Computed values

DFT (PBE) gives aluminum niobate (space group Cmc2₁) a calculated electronic band gap of 3.19 eV. DFT (PBEsol) predicts that a neutral missing tantalum atom (v_Ta) (site 1 of 2) in LiAgTa₂O₆ (space group R3) (periodic cell with 40 atoms) has an average outward relaxation of the first-neighbor shell around the defect of 0.148 angstrom and a max. displacement of host atoms of 0.919 angstrom.